intermetallic TaNi4Au (space group F-43m, no. 216) by r2SCAN meta-GGA → NN Ni–Ni separation 2.36 Å, NN Ni–Au separation 2.76 Å, NN Ta–Ni separation 2.76 Å